Calculated properties

Formula, Symmetry, System, Method, Remark, Result
tetragonal Ir8Co (100), #139, slab thickness = 16.1 Å, DFT (PBEsol), -, density of states N(E) averaged over approximately E_F ± 0.2 eV 1.226 states/eV per atom; near-E_F spin polarization -4.54 %; largest single-site spin moment (m_max) 1.232 μ_B
Ti3Ga, Pmmn, "(100) surface, 4.6 Å film", r2SCAN meta-GGA, -, density of states N(E) averaged over approximately E_F ± 0.2 eV 1.599 states/eV per atom
Ti4Ir3, -, "(10-10) film, about 13 Å thick, with Nb for the outermost Ti", r2SCAN meta-GGA, "doubtful: the average over energy may be far from the value at the Fermi level itself, and can even change the other way", density of states N(E) averaged over approximately E_F ± 0.2 eV 0.680 states/eV per atom
tetragonal Co4PtNi4 (110), #139, slab thickness = 21.2 Å, DFT (PBEsol), -, density of states N(E) averaged over approximately E_F ± 0.2 eV 1.048 states/eV per atom; near-E_F spin polarization -64.72 %; largest single-site spin moment (m_max) 1.944 μ_B
W2Pt4Ni3, C2/m, "(100) surface, 8.1 Å film", r2SCAN meta-GGA, -, density of states N(E) averaged over approximately E_F ± 0.2 eV 0.770 states/eV per atom
AgCu2, P3112, -, AM05, -, density of states N(E) averaged over approximately E_F ± 0.2 eV 0.241 states/eV per atom
monoclinic Zr2TaS6, #12, "2D form, 2-layer slab", HSE06+D3(BJ), -, density of states N(E) averaged over approximately E_F ± 0.2 eV 0.254 states/eV per atom
tetragonal Y2RuF2 (100), #139, slab thickness = 7.0 Å, BEEF-vdW, -, density of states N(E) averaged over approximately E_F ± 0.2 eV 0.180 states/eV per atom